DFT results

Task: estimate the HSE06 result for the oxygen-oxygen pair (O_i–O_i) in alpha-quartz silica (charge 0, spin 1, about C1 symmetry, nucleus: O with 2 Si at 1.62 to 1.63 Å, 3.48 Å from the atom with the most spin).
Answer: atomic p spin population ρ_p (PAW sphere) 0.010 electrons

Q: What does HSE06 give for the tin-nitrogen pair (Sn_Ga–N_O) in IGZO (space group P2/m) (Ga and Zn ordered in rows, charge +1, spin 1/2, on the O site with 2 Ga and 2 Zn at a mean 2.03 Å, about C1 symmetry, nucleus: N with 1 Ga at 1.92 Å, 1 Zn at 1.98 Å and 1 Sn at 2.03 Å, part of the defect and with the most spin)?
A: The atomic p spin population ρ_p (PAW sphere) is 0.545 electrons.